DFT results

| crystal | space group | system | functional | result |
|---|---|---|---|---|
| tetragonal potassium lithium oxide (KLiO) | P4/nmm | temperature: 300 | r2SCAN meta-GGA | phonon thermal conductivity κ_ph in the direction where it is highest, from the Boltzmann equation with r2SCAN at 300 K 4.50 W/(m·K); lattice contribution to the thermal conductivity along the least conducting axis at 300 K, calculated by solving the BTE with the r²SCAN functional 2.10 W/(m·K); ratio of maximum to minimum directional lattice thermal conductivity at 300 K from the Boltzmann transport equation with the r2SCAN functional 2.14; isotope-pure κ_ph at T = 300 K, averaged over directions (BTE, r2SCAN) 3.73 W/(m·K); average relative linewidth ⟨Γ/ω⟩ at 300 K from the r2SCAN phonon Boltzmann equation 4.9 %; mean free path above which phonons carry half of the heat at 300 K (Boltzmann transport, r²SCAN) 5.7 nm |
| hexagonal potassium zinc phosphide (KZnP) | P63/mmc | - | r2SCAN meta-GGA | phonon thermal conductivity κ_ph in the direction where it is highest, from the Boltzmann equation with r2SCAN at 300 K 8.27 W/(m·K); mean free path above which phonons carry half of the heat at 300 K (Boltzmann transport, r²SCAN) 20.6 nm; isotope-pure κ_ph at T = 300 K, averaged over directions (BTE, r2SCAN) 6.69 W/(m·K) |
| hexagonal lithium zinc phosphide | P63mc | - | r2SCAN meta-GGA | phonon thermal conductivity κ_ph in the direction where it is highest, from the Boltzmann equation with r2SCAN at 300 K 5.50 W/(m·K); mean free path above which phonons carry half of the heat at 300 K (Boltzmann transport, r²SCAN) 42.9 nm; isotope-pure κ_ph at T = 300 K, averaged over directions (BTE, r2SCAN) 5.57 W/(m·K) |